DFT results

r2SCAN+rVV10 gives a surface O atom (bonded to Si, and to Hf of the adsorbate; accepting an H bond from O; 0.6 Å below the adsorbate-free surface's top heavy atom) beside the adsorbed product of the step O-H* + O-Hf(NEtMe)3* → (O)2Hf(NEtMe)2* + HNEtMe (earlier: Hf(NEtMe)4 binds at O-H and loses NEtMe as HNEtMe) on a-SiO<sub>2</sub> functionalized with OH at 4.1 groups/nm² (surface coverage 0.69 nm⁻²) (remark: one small patch, and a learned potential made the glass; the surface is metastable, as it has a lower form; the product may have lower forms) a r(O-Si) of 1.61 Å, an O(surface)-Hf(adsorbate) bond distance of 2.03 Å and a H-to-acceptor distance in the hydrogen bond received from oxygen of 2.01 Å.